{"compound": "barium antimonide Ba2Sb", "space_group": "Fm-3m", "method": "r2SCAN meta-GGA", "electrons' mean free path at 300 K [nm]": 7.040}